a single Cl atom inserted into amorphous Ru₈₀P₂₀ (mean of the model structures) was studied in r²SCAN (remark: not checked against measurements; a most stable site has a host atom moved to another place, and a lower one may have been missed; a site's energy may be too low, if the glass itself settled; a learned potential made the glass), where its zero-point vibrational energy correction to the dissolution energy at the most favourable site, with respect to Cl₂ gas equals 0.03 eV and its zero-point correction to the activation energy of diffusion equals 0.00 eV.
a single F atom inserted into amorphous Ru₃₇Ta₃₇N₂₆ (mean of the model structures) was studied in r²SCAN (remark: not checked against measurements; a most stable site has a host atom moved to another place, and a lower one may have been missed; a learned potential made the glass), where its zero-point vibrational energy correction to the dissolution energy at the most favourable site, with respect to F₂ gas equals 0.03 eV and its zero-point correction to the activation energy of diffusion equals -0.01 eV.